Calculated properties

Compound	Symmetry	System	Theory	Result
B2AsSb	P-4m2	+2% biaxial strain in the (001) plane, other dimensions held	DFT (LDA)	calculated lowest direct bandgap 0.813 eV
rhombohedral Ge1 Mg2 O6 Sn1	R3	-	DFT (PBE)	mean atomic volume 10.8 Å³/atom